Computed values

1. amorphous In-Ga-O with In:Ga = 1:2, Ga atom (neighbours O at 1.80, 1.80 and 1.85 Å; nearest metal Ga at 3.18 Å; 1.88 Å from the defect) at an O vacancy with one H 3.7 Å away (charge 0; as H on metal; the missing O was bonded to 3 Ga; the metals nearest to the vacant site are Ga at 1.8 Å, Ga at 1.9 Å, In at 2.7 Å, Ga at 2.9 Å and Ga at 3.8 Å): r2SCAN (remark: not checked against measurements; a learned potential made the glass; this method's Ga and In couplings were 30 to 70% too small in two measured radicals; the isotropic part lacks core polarization; this form is never the stable one in HSE06) isotropic component of the ⁶⁹Ga hyperfine coupling tensor 287 MHz, principal hyperfine parameter A_ii(⁶⁹Ga), smallest by absolute value 268 MHz, ⁶⁹Ga hyperfine coupling A_yy (intermediate-magnitude principal value) 270 MHz, largest-magnitude principal value of the ⁶⁹Ga hyperfine tensor 322 MHz
2. a-In–Ga–Zn–O with cation ratio In:Ga:Zn = 1:3:2, Ga atom (neighbours O at 1.86, 1.88 and 2.01 Å; nearest metal Zn at 2.61 Å; 2.84 Å from the defect) with the most spin in its sphere at an O vacancy holding one H (charge 0; as H on metal; the missing O was bonded to 1 In and 2 Ga; nearest metals Ga at 1.7 Å, In at 2.2 Å, Ga at 2.8 Å, Ga at 2.8 Å and Ga at 3.3 Å): r2SCAN (remark: not checked against measurements; a learned potential made the glass; this method's Ga and In couplings were 30 to 70% too small in two measured radicals; the isotropic part lacks core polarization; this form is never the stable one in HSE06) isotropic component of the ⁶⁹Ga hyperfine coupling tensor 3483 MHz, principal hyperfine parameter A_ii(⁶⁹Ga), smallest by absolute value 3408 MHz, ⁶⁹Ga hyperfine coupling A_yy (intermediate-magnitude principal value) 3408 MHz, largest-magnitude principal value of the ⁶⁹Ga hyperfine tensor 3632 MHz
3. amorphous Ga-Zn oxide (Ga:Zn = 1:5), Ga atom (neighbours O at 1.90, 1.91, 1.92, 1.94 and 2.16 Å; nearest metal Zn at 2.75 Å; 4.41 Å from the defect) at an O vacancy (charge +1; the missing O was bonded to 1 Ga and 3 Zn; nearest metals Ga at 1.7 Å, Zn at 2.0 Å, Zn at 2.6 Å, Zn at 2.8 Å and Ga at 3.2 Å): LAK on r2SCAN geometries (remark: not checked against measurements; a learned potential made the glass; the isotropic part lacks core polarization; this form is never the stable one in HSE06) isotropic component of the ⁶⁹Ga hyperfine coupling tensor 21.0 MHz, principal hyperfine parameter A_ii(⁶⁹Ga), smallest by absolute value 19.0 MHz, ⁶⁹Ga hyperfine coupling A_yy (intermediate-magnitude principal value) 19.1 MHz, largest-magnitude principal value of the ⁶⁹Ga hyperfine tensor 25.0 MHz